* Pd4S (tetrapalladium sulfide) (space group P-421c), r2SCAN-relaxed structure: r2SCAN+SOC ρλ along the a axis at constant λ 18.7 ×10⁻¹⁶ Ω m², product of bulk resistivity and electron mean free path for current along c, with constant mean free path 35.5 ×10⁻¹⁶ Ω m², resistivity-mean free path product ρλ in the constant-λ approximation (from the orientationally averaged conductivity) 22.2 ×10⁻¹⁶ Ω m²
* LaPt5 (space group P6/mmm), r2SCAN-relaxed structure: r2SCAN+SOC ρλ along the a axis at constant λ 18.1 ×10⁻¹⁶ Ω m², product of bulk resistivity and electron mean free path for current along c, with constant mean free path 8.22 ×10⁻¹⁶ Ω m², resistivity-mean free path product ρλ in the constant-λ approximation (from the orientationally averaged conductivity) 12.9 ×10⁻¹⁶ Ω m²
* Ta5N6 (space group P63/mcm), r2SCAN-relaxed structure: r²SCAN ρλ along the a axis at constant λ 21.2 ×10⁻¹⁶ Ω m², product of bulk resistivity and electron mean free path for current along c, with constant mean free path 13.6 ×10⁻¹⁶ Ω m², resistivity-mean free path product ρλ in the constant-λ approximation (from the orientationally averaged conductivity) 17.9 ×10⁻¹⁶ Ω m²
* Ca3Ir4Si4 (space group I-43m), r2SCAN-relaxed structure: PBEsol resistivity–mean free path product, constant-λ approximation 33.6 ×10⁻¹⁶ Ω m²
* kotulskite (palladium monotelluride), r2SCAN-relaxed structure: r²SCAN ρλ along the a axis at constant λ 14.0 ×10⁻¹⁶ Ω m², product of bulk resistivity and electron mean free path for current along c, with constant mean free path 7.61 ×10⁻¹⁶ Ω m², resistivity-mean free path product ρλ in the constant-λ approximation (from the orientationally averaged conductivity) 10.9 ×10⁻¹⁶ Ω m²
* Pt2Al (space group Pmma), r²SCAN geometry, b < c < a setting: r²SCAN ρλ along the a axis at constant λ 48.7 ×10⁻¹⁶ Ω m², ρ₀λ product along b (constant mean free path approximation) 40.7 ×10⁻¹⁶ Ω m², product of bulk resistivity and electron mean free path for current along c, with constant mean free path 69.4 ×10⁻¹⁶ Ω m², resistivity-mean free path product ρλ in the constant-λ approximation (from the orientationally averaged conductivity) 50.4 ×10⁻¹⁶ Ω m²
* KGa (space group Pnma), r2SCAN structure, axes b < c < a: LAK ρλ along the a axis at constant λ 463 ×10⁻¹⁶ Ω m², ρ₀λ product along b (constant mean free path approximation) 20.3 ×10⁻¹⁶ Ω m², product of bulk resistivity and electron mean free path for current along c, with constant mean free path 393 ×10⁻¹⁶ Ω m², resistivity-mean free path product ρλ in the constant-λ approximation (from the orientationally averaged conductivity) 55.5 ×10⁻¹⁶ Ω m²
* BaGa2H2 (space group P-3m1), r2SCAN structure: HSE06 (remark: its Fermi surface is small, so slight doping could change this greatly) ρλ along the a axis at constant λ 237 ×10⁻¹⁶ Ω m², product of bulk resistivity and electron mean free path for current along c, with constant mean free path 336 ×10⁻¹⁶ Ω m², resistivity-mean free path product ρλ in the constant-λ approximation (from the orientationally averaged conductivity) 263 ×10⁻¹⁶ Ω m²
* LiSnS2 (space group R-3m), r2SCAN-relaxed structure: PBEsol (remark: the lattice has imaginary phonons at 295 K in one or more functionals) ρλ along the a axis at constant λ 18.6 ×10⁻¹⁶ Ω m², product of bulk resistivity and electron mean free path for current along c, with constant mean free path 22.9 ×10⁻¹⁶ Ω m², resistivity-mean free path product ρλ in the constant-λ approximation (from the orientationally averaged conductivity) 19.8 ×10⁻¹⁶ Ω m²
* HfOsSi (space group P-62m): r2SCAN+SOC (remark: not checked against measurements; the phonons aren't converged; the lattice has imaginary phonons at 295 K in one or more functionals) ρλ along the a axis at constant λ 37.3 ×10⁻¹⁶ Ω m², product of bulk resistivity and electron mean free path for current along c, with constant mean free path 6.75 ×10⁻¹⁶ Ω m², product of bulk resistivity and electron mean free path, averaged over current directions, with constant mean free path 14.9 ×10⁻¹⁶ Ω m²
* BaAu2In2 (space group Pnma), structure optimized with r2SCAN, axes chosen so that c > a > b: HSE06 ρλ along the a axis at constant λ 23.8 ×10⁻¹⁶ Ω m², ρ₀λ product along b (constant mean free path approximation) 13.3 ×10⁻¹⁶ Ω m², product of bulk resistivity and electron mean free path for current along c, with constant mean free path 29.0 ×10⁻¹⁶ Ω m², resistivity-mean free path product ρλ in the constant-λ approximation (from the orientationally averaged conductivity) 19.8 ×10⁻¹⁶ Ω m²
* Pt2In3 (space group P-3m1), r2SCAN-relaxed structure: PBEsol ρλ along the a axis at constant λ 15.5 ×10⁻¹⁶ Ω m², product of bulk resistivity and electron mean free path for current along c, with constant mean free path 27.5 ×10⁻¹⁶ Ω m², resistivity-mean free path product ρλ in the constant-λ approximation (from the orientationally averaged conductivity) 18.1 ×10⁻¹⁶ Ω m²
* ZrSi2-type LuGe2, r2SCAN-relaxed structure, c < a < b: LAK ρλ along the a axis at constant λ 12.1 ×10⁻¹⁶ Ω m², ρ₀λ product along b (constant mean free path approximation) 22.8 ×10⁻¹⁶ Ω m², product of bulk resistivity and electron mean free path for current along c, with constant mean free path 9.60 ×10⁻¹⁶ Ω m², resistivity-mean free path product ρλ in the constant-λ approximation (from the orientationally averaged conductivity) 13.0 ×10⁻¹⁶ Ω m²
* CaNiIn2 (space group Cmcm), at the r2SCAN equilibrium geometry, lattice constants ordered a < c < b: PBEsol ρλ along the a axis at constant λ 14.3 ×10⁻¹⁶ Ω m², ρ₀λ product along b (constant mean free path approximation) 20.4 ×10⁻¹⁶ Ω m², product of bulk resistivity and electron mean free path for current along c, with constant mean free path 11.2 ×10⁻¹⁶ Ω m², resistivity-mean free path product ρλ in the constant-λ approximation (from the orientationally averaged conductivity) 14.4 ×10⁻¹⁶ Ω m²
* Lu2Ni2In (space group Cmmm), r2SCAN structure, axes c < a < b: LAK ρλ along the a axis at constant λ 9.56 ×10⁻¹⁶ Ω m², ρ₀λ product along b (constant mean free path approximation) 29.4 ×10⁻¹⁶ Ω m², product of bulk resistivity and electron mean free path for current along c, with constant mean free path 11.2 ×10⁻¹⁶ Ω m², resistivity-mean free path product ρλ in the constant-λ approximation (from the orientationally averaged conductivity) 13.1 ×10⁻¹⁶ Ω m²
* pyrite-type palladium diantimonide, r2SCAN-relaxed structure: PBEsol resistivity–mean free path product, constant-λ approximation 27.4 ×10⁻¹⁶ Ω m²
* Zr5Sb3Se (space group P63/mcm), r2SCAN structure: HSE06 ρλ along the a axis at constant λ 26.7 ×10⁻¹⁶ Ω m², product of bulk resistivity and electron mean free path for current along c, with constant mean free path 14.5 ×10⁻¹⁶ Ω m², resistivity-mean free path product ρλ in the constant-λ approximation (from the orientationally averaged conductivity) 20.9 ×10⁻¹⁶ Ω m²
* La3Ni2B2N3 (space group I4/mmm), r2SCAN structure: r2SCAN+SOC ρλ along the a axis at constant λ 11.5 ×10⁻¹⁶ Ω m², product of bulk resistivity and electron mean free path for current along c, with constant mean free path 37.1 ×10⁻¹⁶ Ω m², resistivity-mean free path product ρλ in the constant-λ approximation (from the orientationally averaged conductivity) 14.9 ×10⁻¹⁶ Ω m²
* hcp rhenium (space group P63/mmc): RPBE (remark: not checked against measurements; the lattice has imaginary phonons at 295 K in one or more functionals) ρλ along the a axis at constant λ 7.27 ×10⁻¹⁶ Ω m², product of bulk resistivity and electron mean free path for current along c, with constant mean free path 4.60 ×10⁻¹⁶ Ω m², product of bulk resistivity and electron mean free path, averaged over current directions, with constant mean free path 6.09 ×10⁻¹⁶ Ω m²
* ε-hafnium dihydride, r2SCAN-relaxed structure: HSE06 ρλ along the a axis at constant λ 19.0 ×10⁻¹⁶ Ω m², product of bulk resistivity and electron mean free path for current along c, with constant mean free path 18.0 ×10⁻¹⁶ Ω m², resistivity-mean free path product ρλ in the constant-λ approximation (from the orientationally averaged conductivity) 18.7 ×10⁻¹⁶ Ω m²
* RbAgF3 (space group I4/mcm), r2SCAN-relaxed structure: LAK ρλ along the a axis at constant λ 43.8 ×10⁻¹⁶ Ω m², product of bulk resistivity and electron mean free path for current along c, with constant mean free path 22.9 ×10⁻¹⁶ Ω m², resistivity-mean free path product ρλ in the constant-λ approximation (from the orientationally averaged conductivity) 33.6 ×10⁻¹⁶ Ω m²
* Ti3Pt5 (space group Ibam), at the r2SCAN equilibrium geometry, lattice constants ordered a < c < b: HSE06 ρλ along the a axis at constant λ 16.9 ×10⁻¹⁶ Ω m², ρ₀λ product along b (constant mean free path approximation) 24.2 ×10⁻¹⁶ Ω m², product of bulk resistivity and electron mean free path for current along c, with constant mean free path 23.4 ×10⁻¹⁶ Ω m², resistivity-mean free path product ρλ in the constant-λ approximation (from the orientationally averaged conductivity) 21.0 ×10⁻¹⁶ Ω m²
* Nb3Al2N (space group P4132), r2SCAN structure: r2SCAN+SOC resistivity–mean free path product, constant-λ approximation 38.1 ×10⁻¹⁶ Ω m²
* bcc cesium, r2SCAN-relaxed structure: HSE06 resistivity–mean free path product, constant-λ approximation 31.4 ×10⁻¹⁶ Ω m²
* Td-tungsten telluride, r2SCAN-optimized geometry with lattice parameters a < b < c: r2SCAN+SOC (remark: without dispersion, so weakly bound layers or chains may lie too far apart; its Fermi surface is small, so slight doping could change this greatly) ρλ along the a axis at constant λ 252 ×10⁻¹⁶ Ω m², ρ₀λ product along b (constant mean free path approximation) 202 ×10⁻¹⁶ Ω m², product of bulk resistivity and electron mean free path for current along c, with constant mean free path 1320 ×10⁻¹⁶ Ω m², resistivity-mean free path product ρλ in the constant-λ approximation (from the orientationally averaged conductivity) 311 ×10⁻¹⁶ Ω m²
* CaPdPb (space group Pnma), structure optimized with r2SCAN, axes chosen so that c > a > b: PBEsol ρλ along the a axis at constant λ 22.7 ×10⁻¹⁶ Ω m², ρ₀λ product along b (constant mean free path approximation) 19.2 ×10⁻¹⁶ Ω m², product of bulk resistivity and electron mean free path for current along c, with constant mean free path 17.0 ×10⁻¹⁶ Ω m², resistivity-mean free path product ρλ in the constant-λ approximation (from the orientationally averaged conductivity) 19.3 ×10⁻¹⁶ Ω m²
* Sc5Sn3 (space group P63/mcm), r2SCAN structure: LAK ρλ along the a axis at constant λ 35.7 ×10⁻¹⁶ Ω m², product of bulk resistivity and electron mean free path for current along c, with constant mean free path 33.5 ×10⁻¹⁶ Ω m², resistivity-mean free path product ρλ in the constant-λ approximation (from the orientationally averaged conductivity) 34.9 ×10⁻¹⁶ Ω m²
* Y3ReB7 (space group Cmcm), at the r2SCAN equilibrium geometry, lattice constants ordered a < c < b: r2SCAN+SOC ρλ along the a axis at constant λ 25.4 ×10⁻¹⁶ Ω m², ρ₀λ product along b (constant mean free path approximation) 53.1 ×10⁻¹⁶ Ω m², product of bulk resistivity and electron mean free path for current along c, with constant mean free path 51.2 ×10⁻¹⁶ Ω m², resistivity-mean free path product ρλ in the constant-λ approximation (from the orientationally averaged conductivity) 38.6 ×10⁻¹⁶ Ω m²
* β-MgPd3 (space group Pm-3m): LAK (remark: not checked against measurements) resistivity–mean free path product, constant-λ approximation 8.63 ×10⁻¹⁶ Ω m²
* Hf2Hg (space group I4/mmm), r2SCAN structure: LAK (remark: the lattice has imaginary phonons at 295 K in one or more functionals) ρλ along the a axis at constant λ 12.9 ×10⁻¹⁶ Ω m², product of bulk resistivity and electron mean free path for current along c, with constant mean free path 35.8 ×10⁻¹⁶ Ω m², resistivity-mean free path product ρλ in the constant-λ approximation (from the orientationally averaged conductivity) 16.4 ×10⁻¹⁶ Ω m²
* KAg2 (space group P63/mmc), r2SCAN structure: HSE06 ρλ along the a axis at constant λ 19.6 ×10⁻¹⁶ Ω m², product of bulk resistivity and electron mean free path for current along c, with constant mean free path 21.7 ×10⁻¹⁶ Ω m², resistivity-mean free path product ρλ in the constant-λ approximation (from the orientationally averaged conductivity) 20.3 ×10⁻¹⁶ Ω m²
* YPtSn (space group Pnma), structure optimized with r2SCAN, axes chosen so that c > a > b: r2SCAN+SOC ρλ along the a axis at constant λ 28.8 ×10⁻¹⁶ Ω m², ρ₀λ product along b (constant mean free path approximation) 12.5 ×10⁻¹⁶ Ω m², product of bulk resistivity and electron mean free path for current along c, with constant mean free path 28.9 ×10⁻¹⁶ Ω m², resistivity-mean free path product ρλ in the constant-λ approximation (from the orientationally averaged conductivity) 20.1 ×10⁻¹⁶ Ω m²